DFT results

Within RPBE on rescaled r²SCAN geometries, a free-standing 1.47 nm diameter [111] nanowire of Au [Fm-3m] (69 atoms per repeat, 300 K, current along the wire) (remark: not checked against measurements; the k-mesh may miscount a channel) is found to have a Sharvin conductance of 12.1 G₀, a ballistic conductance normalised to cross-sectional area of 0.535 ×10¹⁵ S/m², a ballistic conductance per unit area relative to bulk of 0.654 and a relative conductivity σ/σ_bulk (constant-τ approximation, same τ for both) of 0.405.